Simulation summary

Task: estimate the HSE06 hybrid DFT result for AgIn3 (P4/mmm, #123) (remark: doubtful).
Answer: DOS within ~0.2 eV of E_F 0.340 states/eV per atom